Calculated properties

DFT-HSE06 predicts that C4 Hf2 Mo1 Si1 [P3m1] has a lowest optical phonon at the zone centre (negative if imaginary) of 31.89 cm⁻¹. DFT-r2SCAN predicts that As1 In1 S1 [P21/m] has a lowest optical phonon at the zone centre (negative if imaginary) of -30.55 cm⁻¹. DFT-r2SCAN gives Ba2 Cu1 Ge6 Ni1 [Amm2] a lowest optical phonon at the zone centre (negative if imaginary) of 79.51 cm⁻¹. DFT-PBEsol predicts that Ag1 Cu1 Ga2 S1 Te3 [Cm] (-1.5% biaxial strain in the (001) plane) has a lowest optical phonon at the zone centre (negative if imaginary) of 39.97 cm⁻¹. rVV10 gives TiWSe2Te2 [P-6m2] (on the lattice of NbWSe2Te2) a lowest optical phonon at the zone centre (negative if imaginary) of 18.15 cm⁻¹. DFT-HSE06 gives Ga1 Hf2 Nb1 [P4/mmm] a lowest optical phonon at the zone centre (negative if imaginary) of 100.8 cm⁻¹. PET-MAD-S 1.6 (machine-learned potential) predicts that Al1 Pt1 W6 [Pm-3] has a lowest optical phonon at the zone centre (negative if imaginary) of 94.54 cm⁻¹. DFT-r2SCAN predicts that Mg1 S1 [P42/mnm] (-2% biaxial strain in the (110) plane) has a lowest optical phonon at the zone centre (negative if imaginary) of 51.32 cm⁻¹, a mean lattice thermal conductivity at 300 K of 16.66 W/(m K), a lattice thermal conductivity across the c axis at 300 K of 14.91 W/(m K), a lattice thermal conductivity along the c axis at 300 K of 20.17 W/(m K) and a mean lattice thermal conductivity at 300 K with a single isotope of each element of 17.15 W/(m K).